Simulation summary

The band of the O-H stretch of hydrogen-bonded OH bonded to two Hf (one mode per cell) at the reacting site before the step O-H* + HfCl4 → O-HfCl3* + HCl on amorphous HfO2 with 6.7 OH per nm² (1.2 nm² cell) was studied in rev-vdW-DF2 (remark: one small patch, and a learned potential made the glass), where its mean bond distance of the stretching bonds equals 0.993 Å. Within HSE06-D3(BJ)//r2SCAN+rVV10 with a CCSD(T) cluster correction, the etch step (*O)SiF3 + F(g) → *O• + SiF4(g) (F• breaking the last Si-O back bond, from the Si side; once the site has reacted with 2 HF) on amorphous SiO2 with 4.1 F/nm² (at a site where one Si atom starts bonded to F at 1.56, F at 1.57, F at 1.57, O at 1.60 Å, 1.45 nm² cell) (remark: not checked against measurements; one patch of a glass that a learned potential made; one site of one small amorphous model; the surface is metastable, as it has a lower form) is found to have an adsorption energy before reaction (negative if bound) of 0.00 eV, an overall reaction energy, separated reactants to separated products of -0.30 eV, a ΔE from separated reactants to adsorbed products, prior to desorption of -0.72 eV and an energy to desorb the gaseous product of 0.42 eV.